DFT results

Task: estimate the transition-state theory on HSE06-D3(BJ)//r2SCAN+rVV10 result for tetrakis(dimethylamido)hafnium adsorbed on a full inhibitor layer of butanethiol (bound by BuSH → C4H9S* + H*; 0.7 per nm²) on dehydrated surface of amorphous SiO2 bearing strained, exposed Si centers and 1.4 free OH groups per square nanometer (surface cell area 1.45 nm², p = 10 Pa) (remark: not checked against measurements; one patch of a glass that a learned potential made; the slab has a lower form; with estimated vibrations).
Answer: log10 of the fractional coverage of physisorbed or chemisorbed intact molecules in equilibrium with the gas at 250 °C, not counting reactions -1.0

Task: estimate the transition-state theory on optB88-vdW//r2SCAN+rVV10 result for Mo(CO)6 adsorbed on a full inhibitor layer of butyl(dimethylamino)dimethylsilane (bound by SiMe2(nBu)(NMe2) → SiC8H20N* + ½ H2; 2.0 per nm²) on pristine Mo(110) (surface cell area 1.54 nm², p = 10 Pa) (remark: not checked against measurements; with estimated vibrations).
Answer: log10 of the fractional coverage of physisorbed or chemisorbed intact molecules in equilibrium with the gas at 250 °C, not counting reactions -6.8

Q: What does transition-state theory on rev-vdW-DF2//r2SCAN+rVV10 give for HfCl4 adsorbed on a full inhibitor layer of benzaldehyde (bound by benzaldehyde → C7H5O* + ½ H2; 2.0 per nm²), less one molecule per cell, on bare W(110) (1.48 nm² cell, gas at 10 Pa) (remark: not checked against measurements; with estimated vibrations)?
A: The log10 of the fractional coverage of physisorbed or chemisorbed intact molecules in equilibrium with the gas at 250 °C, not counting reactions is 0.0.

Q: What does transition-state theory on r2SCAN+rVV10 give for bis(ethylcyclopentadienyl)ruthenium adsorbed on a full inhibitor layer of methoxytrimethylsilane (bound by SiMe3(OMe) → SiC4H11O* + ½ H2; 2.5 per nm²) on bare Ru(0001) (1.57 nm² cell, gas at 10 Pa) (remark: not checked against measurements; with estimated vibrations)?
A: The log10 of the fractional coverage of physisorbed or chemisorbed intact molecules in equilibrium with the gas at 250 °C, not counting reactions is -8.4.

Q: What does transition-state theory on HSE06-D3(BJ)//r2SCAN+rVV10 give for bis(tert-butylimido)bis(dimethylamido)molybdenum adsorbed on a full inhibitor layer of (dimethylamino)trimethylsilane (bound by SiMe3(NMe2) + H* → SiC3H9* + C2H7N; 2.7 per nm²) on a-Al2O3 (7.2 OH/nm²) (surface cell area 1.11 nm², p = 10 Pa) (remark: not checked against measurements; crowded by its periodic images; one patch of a glass that a learned potential made; the slab has a lower form; with estimated vibrations)?
A: The log10 of the fractional coverage of physisorbed or chemisorbed intact molecules in equilibrium with the gas at 250 °C, not counting reactions is -7.0.

Task: estimate the transition-state theory on rev-vdW-DF2//r2SCAN+rVV10 result for tricarbonyl(trimethylenemethane)ruthenium adsorbed on a full inhibitor layer of trimethoxy(propyl)silane (bound by Si(nPr)(OMe)3 + H* → SiC5H13O2* + CH4O; 2.5 per nm²), less one molecule per cell, on amorphous HfO2 with 6.7 OH per nm² (1.19 nm² cell, gas at 10 Pa) (remark: not checked against measurements; one patch of a glass that a learned potential made; with estimated vibrations).
Answer: log10 of the fractional coverage of physisorbed or chemisorbed intact molecules in equilibrium with the gas at 250 °C, not counting reactions -8.6

Q: What does transition-state theory on HSE06-D3(BJ)//r2SCAN+rVV10 give for MoO2Cl2 adsorbed on a full inhibitor layer of (dimethylamino)trimethylsilane (bound by SiMe3(NMe2) + H* → SiC3H9* + C2H7N; 2.5 per nm²), less one molecule per cell, on amorphous Si2N2O surface terminated with 1.7 NH2, 3.4 OH and 3.4 NH groups per nm² (surface cell area 1.18 nm², p = 10 Pa) (remark: not checked against measurements; one patch of a glass that a learned potential made; the slab has a lower form; with estimated vibrations)?
A: The log10 of the fractional coverage of physisorbed or chemisorbed intact molecules in equilibrium with the gas at 400 °C, not counting reactions is -5.5.

Task: estimate the transition-state theory on optB88-vdW//r2SCAN+rVV10 result for H2 adsorbed on a full inhibitor layer of (dimethylamino)trimethylsilane (bound by SiMe3(NMe2) + H* → SiC3H9* + C2H7N; 3.4 per nm²) on amorphous TiO2 with 4.1 OH per nm² (1.46 nm² cell, gas at 10 Pa) (remark: r2SCAN+rVV10 missed its lab check on layers' densities and losses; one patch of a glass that a learned potential made).
Answer: log10 of the fractional coverage of physisorbed or chemisorbed intact molecules in equilibrium with the gas at 250 °C, not counting reactions -7.8